| Formula | Symmetry | System | Functional | Remark | Result |
|---|---|---|---|---|---|
| TiV5C6 | C2/m | - | phonons alone in r2SCAN, at 300 K | - | electron mean free path λ at 300 K (r2SCAN) 2.1 nm |
| ordered MgSe$_{0.75}$S$_{0.25}$ | No. 160 | - | strained cells' levels (r2SCAN, without spin-orbit coupling) | - | conduction-band deformation potential 2.9 eV |
| SbTe | No. 164 | gap: HSE06 | r2SCAN+D4, with independent particles | - | absorber thickness for OD = 3 at λ = 193 nm 82 nm; n (film, λ = 193 nm) 1.24; optical constant k of the film at 193 nm 1.34 |
| Al2SiSe | I-42d | - | r2SCANh | - | static dielectric constant ε$_{0}$ 11.3 |
| Cu13Al3 | Amm2 | - | r2SCAN, at 300 K with vibrations | - | r2SCAN volume at 300 K including vibrational effects 12.14 Å3/atom |
| Ga$_{4}$SnO$_{8}$ | No. 12 | - | perturbation theory (r2SCAN) | - | clamped-ion permittivity ε$_{∞}$ used for AMSET transport calculations 3.6 |
| InSb4Te7 | P-3m1 | - | G0W0 from r2SCAN | - | Fermi-level band narrowing in r2SCAN-based single-shot GW -5 %; width of the occupied bands in r²SCAN-based single-shot GW 6.19 eV; Z(E$_{F}$) from r2SCAN-based G0W0 0.735 |
| Th$_{3}$PN$_{3}$ | No. 148 | - | perturbation theory (r2SCAN) | - | clamped-ion permittivity ε$_{∞}$ used for AMSET transport calculations 8.6 |
| Fe$_{2}$Pt$_{3}$Al | No. 65 | (010) facet | r2SCAN | - | work function Φ 4.86 eV |
| TeI$_{3}$Cl | No. 31 | (011) facet | r2SCAN+rVV10 | - | surface energy σ 0.17 J/m2 |
| CaSiTeO$_{6}$ | No. 149 | - | Boltzmann equation in r2SCAN | - | coherence fraction κ$_{C}$/(κ$_{P}$ + κ$_{C}$) at 300 K from r2SCAN BTE calculations 1.30 %; ratio of maximum to minimum directional lattice thermal conductivity at 300 K from the Boltzmann transport equation with the r2SCAN functional 2.82; κ$_{lat}$ along the lowest-conductivity axis (T = 300 K, BTE, r²SCAN) 6.15 W m⁻¹ K⁻¹; mean phonon Γ/ω at 300 K (r2SCAN BTE) 0.86 %; orientation-averaged phonon thermal conductivity at 300 K from r²SCAN Boltzmann transport calculations 13.62 W m⁻¹ K⁻¹; average lattice thermal conductivity at 300 K for a grain size of 20 nm (r2SCAN) 4.68 W m⁻¹ K⁻¹ |
| Nb8Re | I4/mmm | - | r2SCAN | - | formation energy per atom -0.10 eV per atom |
| V4Ru5Zn | R-3m | - | r2SCAN | - | atomic volume 13.3 Å3/atom |
| AlMoO$_{3}$ | No. 14 | - | r2SCAN+U | - | shear modulus μ 112 GPa; elastic modulus (E) 289 GPa |
| HfCu$_{2}$ | No. 74 | - | r2SCAN | - | magnetic moment per atom 0.00 μB per atom |
| Gd$_{2}$OsAg | No. 123 | - | r2SCAN | - | largest site-resolved magnetic moment 7.11 Bohr magnetons; μ_0M_s 1.88 T; Fermi-level spin polarization magnitude 21 %; energy advantage of parallel spin alignment over the best alternative arrangement 6 meV per magnetic atom |
| Li2MgSiS4 | Pmn21 | - | derived from AMSET without the carriers' screening of phonons (r2SCAN's bands fitted to HSE06's, with spin-orbit coupling), and from the phonons' Boltzmann equation (r2SCAN+rVV10) | - | peak p-type ZT at 600 K with the lattice thermal conductivity scaled from 300 K 0.0312 |
| Ag$_{2}$SnTeSe$_{2}$ | No. 36 | - | HSE06 | - | calculated min. direct gap 0.75 eV |
| CaS3 | Aea2 | - | r2SCAN+rVV10 | - | formation energy per atom -1.15 eV per atom |
| Cu$_{2}$MgIn$_{2}$S$_{5}$ | No. 8 | - | r2SCAN | - | incompressibility 70 GPa |
| CaTi2O4 | Cmcm | - | r2SCAN+rVV10 | - | shear modulus μ 101 GPa; elastic modulus (E) 261 GPa |
| strontium dialuminate | No. 15 | (100) facet | r2SCAN+rVV10 | - | surface energy σ 1.78 J/m2 |
| KGaTe | No. 74 | - | HSE06 | - | formation energy per atom -0.67 eV per atom |
| PaPt$_{2}$Al | No. 225 | (311) facet | r2SCAN | perhaps lowered by a distortion | surface energy σ 1.12 J/m2 |
| Ti$_{4}$ON | No. 10 | (011) facet | r2SCAN | - | work function Φ 3.06 eV |
| ZrSn$_{7}$O$_{16}$ | No. 71 | - | HSE06 | - | static dielectric constant ε$_{0}$ 12.7 |
| (H$_{3}$O)$_{2}$TiF$_{6}$ | No. 150 | - | r2SCAN+rVV10 | - | magnetic moment per atom 0.00 μB per atom |
| Y$_{2}$Ge | No. 63 | spin-orbit: if heavy | r2SCAN | - | α²F-weighted log-average phonon energy from r2SCAN, including any correction for SOC 11.9 meV; r2SCAN λ⟨ω²⟩ with spin-orbit correction where applied 32 meV² |
| Sr$_{2}$MnSbO$_{6}$ | No. 87 | - | r2SCAN+U | - | magnetic moment per atom 0.40 μB per atom |
| Fe$_{3}$RhAs$_{8}$ | No. 10 | - | r2SCAN | - | formation energy per atom -0.23 eV per atom |
| silver aluminate | No. 33 | (011) facet | r2SCAN | - | surface energy σ 1.26 J/m2 |
| ordered Sc$_{2}$Se$_{0.5}$S$_{2.5}$ | No. 8 | temperature: 600, bands: hse06, carriers: electrons, doping: 19 | strained cells' stresses (r2SCAN) | - | longitudinal modulus used as AMSET input 116 GPa |